DFT-r2SCAN run on TiCuAu8 (C2/m) finished: cell volume per atom = 17 Å³/atom
PET-OMat-S (machine-learned potential) run on Ga3Bi (P4mm), Bi-site Sb, 1 out of 8 (remark: doubtful: it relaxed to a cell whose proportions differ from the given one's by over 8%) finished: substitution energy E_sub = -0.1 eV
DFT-HSE06 run on Pd6AuZn2 (Fmmm), (001) surface plane, 12.0 Å thin film (remark: doubtful: it includes the strain energy of another functional's geometry) finished: surface energy per unit area = 1.5 J/m2
PBEsol+D3(BJ) run on RbO2, slab cut parallel to the (100) plane, ~10 Å thick finished: electron work function = 3.8 eV
DFT-r2SCAN run on Sc2Cu2Zn (P4/mbm) finished: cell volume per atom = 17 Å³/atom
PET-MAD-S 1.6 (machine-learned potential) run on BaGa2Ge2 (Cmcm) finished: formation energy from the elements = -0.5 eV atom⁻¹
PET-OMat-S (machine-learned potential) run on TiTa4Nb5 (P4/mmm) finished: formation energy from the elements = 0.0 eV atom⁻¹
PET-OMat-S (machine-learned potential) run on Sc2Se (P-3m1), neutral interstitial Sc, supercell size: 27 atoms, chemical potential limit: Se-rich (remark: doubtful: a label or description may not fit the structure that was computed) finished: defect formation enthalpy ΔH_f = 3.3 eV